1. ZrF2(NH2) + F⁺ dissociation channel of isolated ZrF3(NH2)⁺: ωB97M-V//ωB97X-D3(BJ) (remark: not checked against measurements) dissociation energy at 0 K 14.30 eV
2. MnF2 + F⁺ dissociation channel of isolated MnF3⁺: ωB97M-V//ωB97X-D3(BJ) (remark: not checked against measurements) dissociation energy at 0 K 8.66 eV